Formula; Space group; System; Functional; Remark; Largest displacement magnitude among host-lattice atoms [angstrom]
BaMnS2O8; R-3; neutral Mn interstitial, 36-atom cell; DFT-HSE06; -; 1.235
Ba3Ti2SnO9; Cmm2; neutral Ba-on-Ti antisite, 30-atom cell; DFT-HSE06; -; 1.412
Ca2NiTe4O10Cl2; P-1; neutral Cl interstitial, 38-atom cell; DFT-PBEsol; -; 2.076
Pd3RhCa2Ge4; P-4m2, No. 115; neutral Rh self-interstitial, supercell of 40 atoms; DFT-r2SCAN; -; 0.405
SnZr6Mg; P-6m2, No. 187; neutral Sn self-interstitial, supercell of 24 atoms; DFT-r2SCAN; -; 2.035
Mo2Re2S7Se; Pm; neutral Se interstitial, 24-atom cell; r2SCAN+D3(BJ); doubtful: the result may have an error that comes from the set-up or the analysis; 1.224
Nb2Ba3S7; I4/mmm, No. 139; neutral S self-interstitial, supercell of 24 atoms; DFT-r2SCAN; -; 1.755
antifluorite Rb2O; Fm-3m; neutral H interstitial, 24-atom cell; DFT-r2SCAN; -; 0.464